DFT results

Crystal & System & Method & Mo-N distance (broken bond, in the product) [Å] & Mo-N Mayer bond order (broken bond, in the product) & Mo-O distance (new bond in the product) [Å] & Mo-O Mayer bond order (new bond in the product) & Si-N distance (new bond in the product) [Å] & Si-N Mayer bond order (new bond in the product) \\
\hline
gas-phase reaction Mo(N(CH3)2)4 + cyclo[OSiH2OSiH2] → Mo(OSiH2OSiH2N(CH3)2)(N(CH3)2)3 & second reactant: a molecular model of a siloxane ring of two Si; surface modeled: silica & ωB97X-D3(BJ) & 4.34 & 0.00 & 1.93 & 0.72 & 1.70 & 1.18 \\